DFT results

Task: estimate the DFT (r2SCAN) result for oxygen vacancy with 2 incorporated hydrogen atoms near the interface of amorphous HfO2 on amorphous SiO2 (2.7 angstroms inside the HfO2 (amorphous) from interface 1) (remark: one site in one model; a metastable level in HSE06; the passivant doesn't stay bonded at the defect; the same calculation in HSE06 missed its lab check).
Answer: (+4/+3) charge transition level above the a-HfO2 VBM 3.16 eV

Q: What does DFT (r2SCAN) give for interstitial H near the interface of amorphous HfO2 on amorphous Al2O3 (1.9 Å into the amorphous Al2O3 from interface 1, bonded to 1 O at charge +1, bonded to 2 Al at charge -1) (remark: one site in one model; one charge is only metastable; the H stays a proton, with its electrons on the stack's own atoms; the same calculation in HSE06 missed its lab check)?
A: The (+1/0) charge transition level above the a-HfO2 VBM is 4.69 eV.